Simulation summary

1. Cu2Ga2Te3S (C2): DFT-r2SCAN computed E$_{gap}$ 0.75 eV
2. monoclinic Co1 Si2 Tm2 (C2/m, No. 12): DFT-r2SCAN formation energy per atom -0.80 eV atom⁻¹
3. tetragonal Ga1 P1 Zr4 (P4/mcc, No. 124), (2 2 1) slab: r2SCAN+rVV10 surface energy per unit area 2.28 J m-2
4. orthorhombic Cd1 Cu2 S1 Se3 Si1 (Pmn2$_{1}$, No. 31): DFT-r2SCAN magnetic moment per atom 0.00 Bohr magnetons per atom